Computed values

A C atom (bonded to H, 2 C and Ru; one of 4 alike) of intact adsorbed (2,4-dimethylpentadienyl)(ethylcyclopentadienyl)ruthenium on bare Mo(110) (coverage 0.89 per nm²) was studied in r2SCAN on r2SCAN+rVV10 geometries (remark: partly dissociated, with a bond stretched by over 18%; a charge-transfer final state, so the main line may lie higher), where its final-state partial charge on C from Bader analysis, including the charge of the core hole equals -1.25 e and its number of electrons gained by the adsorbate on core-hole formation from Bader analysis, which overestimates the charge transfer equals 0.80. Within r2SCAN-D4/SMD//B3LYP-D4, the aqueous oxidation of the Ge-Sn bond of GeF3-SnH3 (a cluster model of GeSn) by HO2⁻ (3 further explicit waters, etchant at 1 mol/L, an alternative to the lowest path found, multistep oxidation) (remark: this method missed its lab check; rough, as a constrained structure stands in for a saddle) is found to have a ΔG‡ at 25 °C (maximum rise in G from the reactants or any prior minimum) of 57.9 kJ mol⁻¹. An In atom (bonded to 6 O; 2.90 Å from the defect) at interstitial H (charge -1; as a hydroxyl; nearest metals In at 2.4 Å, In at 2.6 Å, In at 2.6 Å, In at 2.9 Å and In at 2.9 Å) in am-In2O3 was studied in LAK on r2SCAN geometries (remark: such values missed their lab check, which had only other elements; a learned potential made the glass; it may ionize in a larger cell; metals trap two of the electrons, and in HSE06 such forms are almost never as stable as charge +1; includes a lasting rearrangement of the glass), where its C_Q (e²qQ/h) of ¹¹⁵In equals 274 MHz. As on Ga's site near the interface of Al2O3 on In0.5Ga0.5As(110) (9.1 Å into the In0.5Ga0.5As from interface 2, the lower (110) face of In0.5Ga0.5As against Al2O3, at a site bonded to 4 As) was studied in HSE06 (remark: one site in one model), where its total spin magnetization in charge state +2 equals 0.00 μB, its d(As–As), shortest bond of the As atom, q = +2 equals 2.468 Å and its atomic charge of As in the intrinsic atomic orbital basis, charge state +2 equals 0.33 e.